{"formula": "Ge2Hf2PTiZr3", "sg": "Amm2, No. 38", "xc": "PET-OMAD-S (machine-learned potential)", "formation enthalpy [eV atom⁻¹]": -0.94}
{"formula": "Si2CSn", "sg": "Ama2", "xc": "r2SCAN", "formation enthalpy [eV atom⁻¹]": 0.48}
{"formula": "Au2Se4SnSr", "sg": "I222, No. 23", "xc": "LDA", "remark": "doubtful: it includes the strain energy of another functional's geometry", "formation enthalpy [eV atom⁻¹]": -0.60}
{"formula": "In3LaMgSr3", "sg": "R3m, No. 160", "xc": "PBEsol", "formation enthalpy [eV atom⁻¹]": -0.37}
{"formula": "S6Sn5", "sg": "C2/m, No. 12", "xc": "optB86b-vdW", "remark": "doubtful: it includes the strain energy of another functional's geometry", "formation enthalpy [eV atom⁻¹]": -0.55}
{"formula": "Al2Au8Mg", "sg": "C2/m, No. 12", "xc": "PBEsol", "formation enthalpy [eV atom⁻¹]": -0.35}
{"formula": "Ag3Ba2CuO4", "sg": "C2/m, No. 12", "xc": "r2SCAN+rVV10", "remark": "doubtful: it includes the strain energy of another functional's geometry", "formation enthalpy [eV atom⁻¹]": -1.40}
{"formula": "AtC2Ca2", "sg": "C2/c, No. 15", "xc": "r2SCAN", "formation enthalpy [eV atom⁻¹]": -0.74}